{"compound": "monoclinic Zr2BeSi (10-1) surface", "space_group": "P21/m, no. 11", "method": "r2SCAN", "vacuum work function [eV]": 3.1}
{"compound": "tetragonal Nb5Si3 (213) surface", "space_group": "I4/mcm, no. 140", "method": "r2SCAN", "vacuum work function [eV]": 4.1}
{"compound": "rhombohedral ZrTaC2 (10-14) surface", "space_group": "R-3m, no. 166", "method": "r2SCAN", "vacuum work function [eV]": 3.4}
{"compound": "Zn2Ni3SnO8", "space_group": "C2/m", "system": "(100) surface", "method": "r2SCAN", "vacuum work function [eV]": 5.6}
{"compound": "tetragonal Cu4Ge (231) surface", "space_group": "I4/m, no. 87", "method": "r2SCAN", "vacuum work function [eV]": 4.8}
{"compound": "rhombohedral Ta6W (10-10) surface", "space_group": "R-3, no. 148", "method": "r2SCAN+rVV10", "vacuum work function [eV]": 4.6}
{"compound": "orthorhombic ZrFeSi (101) surface", "space_group": "Pnma, no. 62", "method": "r2SCAN", "vacuum work function [eV]": 3.5}
{"compound": "Zr3PbC", "space_group": "Cmcm", "system": "(130) surface", "method": "r2SCAN", "vacuum work function [eV]": 3.8}
{"compound": "cubic Ag3Sn2Ge3P6 (110) surface", "space_group": "I-43m, no. 217", "method": "r2SCAN", "vacuum work function [eV]": 4.9}
{"compound": "monoclinic Ni3Sn4 (001) surface", "space_group": "C2/m, no. 12", "system": "no spin", "method": "r2SCAN", "vacuum work function [eV]": 4.4}
{"compound": "β-brass (CuZn)", "space_group": "Pm-3m, no. 221", "system": "(210) surface", "method": "r2SCAN+rVV10", "vacuum work function [eV]": 4.5}
{"compound": "Hf2Ga2Al", "space_group": "Fdd2", "system": "(100) surface", "method": "r2SCAN", "vacuum work function [eV]": 4.0}
{"compound": "Nb2FeCo3", "space_group": "P63/mmc", "system": "(11-22) surface", "method": "r2SCAN", "vacuum work function [eV]": 4.3}
{"compound": "rhombohedral La3Au4 (10-10) surface", "space_group": "R-3, no. 148", "method": "r2SCAN", "vacuum work function [eV]": 2.8}
{"compound": "Fe5Al4", "space_group": "I4/mmm", "system": "(110) surface", "method": "r2SCAN", "vacuum work function [eV]": 4.6}
{"compound": "tetragonal Ta4ReAs4 (310) surface", "space_group": "I4/m, no. 87", "method": "r2SCAN", "vacuum work function [eV]": 4.7}
{"compound": "monoclinic Fe8Co2Ga (601) surface", "space_group": "C2/m, no. 12", "method": "r2SCAN", "vacuum work function [eV]": 4.8}
{"compound": "orthorhombic Ti4InN (110) surface", "space_group": "Cmcm, no. 63", "method": "r2SCAN", "vacuum work function [eV]": 4.0}
{"compound": "orthorhombic Pd2Te (010) surface", "space_group": "Pnma, no. 62", "method": "r2SCAN+rVV10", "vacuum work function [eV]": 4.7}
{"compound": "monoclinic Nd2CoGe2 (10-1) surface", "space_group": "C2/m, no. 12", "system": "no spin", "method": "PBEsol", "vacuum work function [eV]": 2.2}
{"compound": "orthorhombic Sr3NiZn2 (101) surface", "space_group": "Pnma, no. 62", "system": "no spin", "method": "r2SCAN+rVV10", "vacuum work function [eV]": 2.5}
{"compound": "Co2MnGe", "space_group": "Fm-3m", "system": "(110) surface", "method": "r2SCAN", "vacuum work function [eV]": 4.6}
{"compound": "trigonal MgV2Ru3 (11-20) surface", "space_group": "P-3m1, no. 164", "method": "r2SCAN", "vacuum work function [eV]": 4.6}
{"compound": "tetragonal Co4Au5 (301) surface", "space_group": "I4/mmm, no. 139", "method": "r2SCAN", "vacuum work function [eV]": 5.0}